Computed values

Within hybrid DFT (HSE06), Ru2PtGa4 (space group I4/mmm) is found to have a density of states within about 0.4 eV of the Fermi energy of 0.281 states/eV per atom.

Within HSE12s, monoclinic Ca3Au2Ga7 intermetallic (space group No. 12) is found to have a density of states within about 0.4 eV of the Fermi energy of 0.298 states/eV per atom.

Within vdW-DF-cx, a neutral Si vacancy defect (3-fold site) in orthorhombic Ge2Si3C3 (space group No. 38) (32-atom cell) is found to have a density of states within about 0.4 eV of the Fermi energy of 0.115 states/eV per atom.

W at the Nb position in hexagonal Zr3NbC2N2 (space group No. 187) (1 in 4) was studied in hybrid DFT (HSE06), where its density of states within about 0.4 eV of the Fermi energy equals 0.256 states/eV per atom.

Within HSEsol, a neutral Hf vacancy defect (site 2 of 2) in hexagonal hafnium zinc indium nitride Hf4ZnInN2 (space group No. 187) (32-atom cell) is found to have a density of states within about 0.4 eV of the Fermi energy of 0.308 states/eV per atom.

Within DFT (PBEsol), TaNbWMo (space group Cmmm) is found to have a density of states within about 0.4 eV of the Fermi energy of 0.690 states/eV per atom.

Within DFT (r2SCAN), a neutral Se vacancy in Na2Fe2OSe2 (space group I4/mmm) (35-atom cell) is found to have a density of states within about 0.4 eV of the Fermi energy of 0.239 states/eV per atom, a near-EF spin polarization of -91.25 %, a net spin magnetic moment per cell of 38 μB and a largest on-site spin moment of 3.432 μB.

Within MS-B86bl, neutral Zn on the La site in hexagonal LaNi3Zn2 intermetallic (space group No. 191) (36-atom cell) is found to have a density of states within about 0.4 eV of the Fermi energy of 0.508 states/eV per atom.

Within hybrid DFT (HSE06), tetragonal La5Ag4Al intermetallic (space group No. 123) is found to have a density of states within about 0.4 eV of the Fermi energy of 0.769 states/eV per atom.

Neutral Co on the Ta site (next to 12 Co, 2 Nb and 2 Ta) in orthorhombic TiTa2NbCo8 intermetallic (space group No. 25) (24-atom cell) was studied in r²SCAN+rVV10, where its density of states within about 0.4 eV of the Fermi energy equals 1.143 states/eV per atom, its near-EF spin polarization equals -15.87 %, its net spin magnetic moment per cell equals 24.16 μB and its largest on-site spin moment equals 1.784 μB.

Within optB88-vdW, As substituting for Cu in NiAs-type SnCu (space group P63/mmc) (1 in 16) is found to have a density of states within about 0.4 eV of the Fermi energy of 0.353 states/eV per atom.

Within DFT (LDA), a neutral Se-on-Te antisite in TaWSe3Te (space group Imm2) (24-atom cell) is found to have a density of states within about 0.4 eV of the Fermi energy of 0.416 states/eV per atom.

tetragonal manganese gallium germanide MnGaGe (space group No. 129) was studied in PBEsol+SOC, where its density of states within about 0.4 eV of the Fermi energy equals 0.586 states/eV per atom and its maximum absolute m_orb over all atomic sites equals 0.026 μB.

A neutral Pt vacancy defect (next to 6 In, 4 Pd and 2 Pt) in monoclinic PtPdIn intermetallic (space group No. 12) (36-atom cell) was studied in HSE12, where its density of states within about 0.4 eV of the Fermi energy equals 0.250 states/eV per atom.

trigonal cobalt nickel germanide CoNi6Ge4 (space group No. 156) was studied in DFT (PBEsol), where its density of states within about 0.4 eV of the Fermi energy equals 0.565 states/eV per atom.

Within r²SCAN+D3(BJ), Ta at the Nb position in trigonal Hf2NbS3Te3 (space group No. 156) (1 in 4) is found to have a density of states within about 0.4 eV of the Fermi energy of 0.396 states/eV per atom.

Within DFT (LDA), Ge at the Si position in trigonal Ti4Si2CN (space group No. 164) (1 in 8) is found to have a density of states within about 0.4 eV of the Fermi energy of 0.427 states/eV per atom.

Neutral Ba on the La site in tetragonal barium lanthanum manganese oxide BaLa2Mn2O7 (space group No. 139) (24-atom cell) was studied in DFT (PBEsol), where its density of states within about 0.4 eV of the Fermi energy equals 0.143 states/eV per atom, its near-EF spin polarization equals 37.81 %, its net spin magnetic moment per cell equals 14.9 μB and its largest on-site spin moment equals 3.239 μB.

Within optB88-vdW, monoclinic tungsten titanium molybdenum carbide WTi3Mo2C6 (space group No. 12) is found to have a density of states within about 0.4 eV of the Fermi energy of 0.344 states/eV per atom.

A neutral Ti vacancy defect (site 1 of 3) in tetragonal Ti3Ta2NbRu6 intermetallic (space group No. 99) (24-atom cell) was studied in r²SCAN+rVV10, where its density of states within about 0.4 eV of the Fermi energy equals 0.543 states/eV per atom.

CaRuB (space group P4/nmm) was studied in hybrid DFT (HSE06), where its density of states within about 0.4 eV of the Fermi energy equals 0.430 states/eV per atom.

Pu5Os3 (space group C2/c) was studied in optPBE-vdW, where its density of states within about 0.4 eV of the Fermi energy equals 2.848 states/eV per atom, its near-EF spin polarization equals 75.90 % and its largest on-site spin moment equals 4.908 μB.

Within hybrid DFT (HSE06), cubic potassium niobium tin oxide K2NbSnO6 (space group No. 225) is found to have a density of states within about 0.4 eV of the Fermi energy of 0.404 states/eV per atom.

Within mBEEF, monoclinic Ta10AlZn intermetallic (space group No. 12) is found to have a density of states within about 0.4 eV of the Fermi energy of 0.943 states/eV per atom.